Computed values

## BeGaNS [R3m]
DFT (r2SCAN) results
density: 4.09 g/cm³
energy above the lowest-energy combination of other phases: 75 meV atom⁻¹
cohesive energy Ec: 4.48 eV/atom

## Zr5NbN6 [C2/m], NSP calculation
DFT (r2SCAN) results
density: 7.40 g/cm³
cohesive energy Ec: 7.09 eV/atom
DOS(EF): 0.34 per eV per atom

## Co3Ni4Zn [I4/mmm]
DFT (r2SCAN) results
density: 9.04 g/cm³
energy above the lowest-energy combination of other phases: 61 meV atom⁻¹
cohesive energy Ec: 4.28 eV/atom
DOS(EF): 0.59 per eV per atom

## ScO [Pmmn]
DFT (r2SCAN) results
density: 3.52 g/cm³
energy above the lowest-energy combination of other phases: 76 meV atom⁻¹
cohesive energy Ec: 6.57 eV/atom
DOS(EF): 0.21 per eV per atom

## Ca3YSi4 [Pmm2]
DFT (r2SCAN) results
density: 2.90 g/cm³
energy above the lowest-energy combination of other phases: 24 meV atom⁻¹
cohesive energy Ec: 4.30 eV/atom
DOS(EF): 0.41 per eV per atom

## TiNi11Be8 [P4/mmm]
DFT (r2SCAN) results
density: 6.90 g/cm³
energy above the lowest-energy combination of other phases: 5 meV atom⁻¹
cohesive energy Ec: 4.77 eV/atom
DOS(EF): 0.32 per eV per atom

## NiCoO3 [P-1]
r2SCAN+U results
density: 6.02 g/cm³
energy above the lowest-energy combination of other phases: 65 meV atom⁻¹

## Sc2O2S [P63/mmc]
DFT (r2SCAN) results
density: 3.78 g/cm³
energy above the lowest-energy combination of other phases: -34 meV atom⁻¹
cohesive energy Ec: 6.68 eV/atom

## Ti4Re4H [P4/mmm]
DFT (r2SCAN) results
density: 12.71 g/cm³
energy above the lowest-energy combination of other phases: 87 meV atom⁻¹
cohesive energy Ec: 6.09 eV/atom
DOS(EF): 0.52 per eV per atom

## Ti4N3 [C2/m]
DFT (r2SCAN) results
density: 5.15 g/cm³
energy above the lowest-energy combination of other phases: 1 meV atom⁻¹
cohesive energy Ec: 6.49 eV/atom
DOS(EF): 0.48 per eV per atom

## Cu3Cd [P63/mmc]
DFT (r2SCAN) results
density: 9.29 g/cm³
energy above the lowest-energy combination of other phases: 61 meV atom⁻¹
cohesive energy Ec: 3.13 eV/atom
DOS(EF): 0.26 per eV per atom

## Hf4ReOsRh2 [P4/mmm]
DFT (r2SCAN) results
density: 15.73 g/cm³
energy above the lowest-energy combination of other phases: 26 meV atom⁻¹
cohesive energy Ec: 7.30 eV/atom
DOS(EF): 0.53 per eV per atom